ordered Al0.5Ga0.5SI in Pc by rev-vdW-DF2 (remark: doubtful: it includes the strain energy of another functional's geometry) → ΔH_mix relative to GaSI (Pmn21) and AlSI (Pmn21) 1.196 meV atom⁻¹